At the DFT-HSE06 level, Y on Hf's site next to interstitial H in monoclinic HfO2 (P21/c) (charge -1, spin 1/2, about C1 symmetry, nucleus: H with 1 O at 0.98 Å, 1 Hf at 2.33 Å and 1 Y at 2.73 Å, part of the defect, 2.33 Å from the atom with the most spin) (remark: this charge is never the stable one) shows an isotropic ¹H HFCC a_iso of 8.29 MHz, a ¹H anisotropic hyperfine constant b (A∥ = a + 2b) of 2.14 MHz, a N↑ − N↓ in the atom's Voronoi cell of 0.012 electrons and an integrated s spin density inside the atomic PAW sphere of 0.002 electrons.